Simulation summary

We ran rev-vdW-DF2 on the reaction HCN* → CN* + H* on Si-terminated ZrSi2(021) (axes c < a < b) (remark: this method missed its lab check; the surface itself rearranges) and found that its reaction barrier measured from the adsorbed reactant is 1.26 eV and its apparent activation barrier, referenced to the gas-phase reactant is -0.56 eV.